DFT results

crystal  symmetry  system  method  atomic volume [Å3/atom]
Fe2LaGe2  I4/mmm, #139  -  PET-MAD-S 1.6 (machine-learned potential)  17.3
GeSSe  Cc, #9  -1% [001] uniaxial strain  PET-OMAD-S (machine-learned potential)  25.0